La₂AuP₂O (C2/m), neutral Au-site vacancy (VAu), Au-rich
functional: r²SCAN
E_f: 0.79 eV

Pb₇SnTe₈ (Fm3̄m), neutral Sn-site vacancy (VSn), Sn-rich
functional: r²SCAN+rVV10
E_f: 0.88 eV

mullite-type Bi₂Fe₄O₉, neutral Fe-site vacancy (VFe), site 4e at 0 0 0.26, Fe-rich
functional: r²SCAN+U
E_f: 7.19 eV

SrIrO4 (C2/c), neutral Ir vacancy, Ir-rich
functional: r²SCAN
E_f: 5.03 eV

CaPdBN (P4/nmm), neutral Ca-site vacancy (VCa), Ca-rich
functional: r²SCAN
E_f: 3.75 eV

Mg₂SnSiP₄ (I4̄), neutral Mg-site vacancy (VMg), site 2c at 0 0.5 0.25, Mg-rich
functional: r²SCAN
E_f: 4.29 eV

SiAsSe₃ (R3̄), neutral As-site vacancy (VAs), As-rich
functional: r²SCAN+rVV10
E_f: 1.50 eV

Ba₄Ti₁₁O₂₆ (P1), neutral Ti-site vacancy (VTi), site 1a at 0.12 0.87 0.32, Ti-rich
functional: r²SCAN
E_f: 11.65 eV

ZrMnP (Pnma), neutral Mn-site vacancy (VMn), Mn-rich
functional: r²SCAN
E_f: 1.27 eV

yavapaiite-type BaHf(PO₄)₂, neutral P-site vacancy (VP), P-rich
functional: r²SCAN
E_f: 12.66 eV

Mg₃MnTe₄ (P4̄m2), neutral Mn-site vacancy (VMn), Mn-rich
functional: r²SCAN+rVV10
E_f: 3.14 eV

zinc silicate-III, neutral Si-site vacancy (VSi), Si-rich
functional: r²SCAN
E_f: 13.59 eV

Cu2FeGeSe4 (I-42m), neutral Se vacancy, Se-rich
functional: r²SCAN
E_f: 2.47 eV

NaPrTiO₄ (P4/nmm), neutral Ti-site vacancy (VTi), Ti-rich
functional: r²SCAN
E_f: 13.86 eV

Mg2Ir5GeB2 (P4/mbm), neutral Ir vacancy, site 8j at 0.07 0.21 0.5, Ir-rich
functional: r²SCAN
E_f: 1.75 eV

Bi₃In₅S₁₂ (C2/m), neutral S-site vacancy (VS), site 4i at 0.19 0 0.35, S-rich
functional: r²SCAN
E_f: 1.63 eV

Ag₂Cr₂TiSe₆ (P3̄1m), neutral Se-site vacancy (VSe), Se-rich
functional: r²SCAN
E_f: 2.36 eV

β-indium monoselenide (P6₃/mmc), neutral In-site vacancy (VIn), In-rich
functional: r²SCAN+rVV10
E_f: 2.63 eV

L12 TiPt3 (Pm-3m), neutral Pt vacancy, Pt-rich
functional: r²SCAN
E_f: 1.92 eV

Cs₂AuBr (P4/mmm), neutral Au-site vacancy (VAu), Au-rich
functional: r²SCAN+rVV10
E_f: 0.76 eV

BaTa₄O₆ (P4/mmm), neutral O-site vacancy (VO), site 1c at 0.5 0.5 0, O-rich
functional: r²SCAN
E_f: 5.94 eV

cubic perovskite potassium nickel trifluoride, neutral K-site vacancy (VK), K-rich
functional: r²SCAN+U
E_f: 6.38 eV

B20 RhSn, neutral Sn-site vacancy (VSn), Sn-rich
functional: r²SCAN
E_f: 2.39 eV

reidite (ZrSiO4) (I41/a), neutral Si vacancy, Si-rich
functional: r²SCAN
E_f: 13.93 eV

PtTe (R3̄m), neutral Te-site vacancy (VTe), Te-rich
functional: r²SCAN+rVV10
E_f: 2.37 eV

GaAlP₂ (P4̄m2), neutral P-site vacancy (VP), P-rich
functional: r²SCAN
E_f: 4.31 eV

BaSe3 (P-421m), neutral Ba vacancy, Ba-rich
functional: r²SCAN+rVV10
E_f: 6.94 eV

PmTh₂Pd (Cmcm), neutral Pd-site vacancy (VPd), Pd-rich
functional: r²SCAN
E_f: 2.35 eV

MgZnSe₂ (Pmn2₁), neutral Mg-site vacancy (VMg), Mg-rich
functional: r²SCAN+rVV10
E_f: 5.44 eV

Ba₃GeO (Pnma), neutral Ge-site vacancy (VGe), Ge-rich
functional: r²SCAN+rVV10
E_f: 2.84 eV

CdZn₄Te₄S (Imm2), neutral Cd-site vacancy (VCd), Cd-rich
functional: r²SCAN+rVV10
E_f: 2.69 eV

NbCo₂B (P2₁/c), neutral Co-site vacancy (VCo), site 4e at 0.28 0.56 0.85, Co-rich
functional: r²SCAN
E_f: 2.01 eV